DFT results

Lu$_{2}$SnTe (I$\bar{4}$2d), in the In$_{2}$SnTe lattice / OFR2 / theoretical smallest direct gap 0.361 eV